Simulation summary

When the initial uptake of bis(ethylcyclopentadienyl)ruthenium after the inhibitor butylphosphonic acid (100 Pa; a full layer wherever it stays) on bare Ru(0001) versus amorphous HfO2 with 6.7 OH per nm² (precursor at 10 Pa) is calculated with transition-state theory on rev-vdW-DF2//r2SCAN+rVV10 (no better than guessing on published processes) (remark: this method missed its lab check on sticking probabilities; first steps on ideal surfaces, not a film's selectivity; one patch of a glass that a learned potential made; this approach missed its lab check on selectivity; uptake on HfO2 is rough; uptake on Ru(0001) may be too low), the log10 of the uptake rate on Ru(0001) over that on HfO2 (150 °C) is -55.2 and the log10 of the uptake rate on Ru(0001) over that on HfO2 (250 °C) is -44.6.